DFT results

[PBE+D3(BJ)] ScVS2Se2 in No. 156: cell volume per atom = 20.0 Å³ per atom
[LDA] ordered Sc0.5In0.5N in No. 123, at 6 GPa: cell volume per atom = 11.2 Å³ per atom
[EAM (force field)] W2CuAl5 in No. 123, +1.6% biaxial strain in the (110) plane: cell volume per atom = 16.5 Å³ per atom
[PET-MAD-S 1.6 (machine-learned potential)] TaHfSi2 in No. 11: cell volume per atom = 15.9 Å³ per atom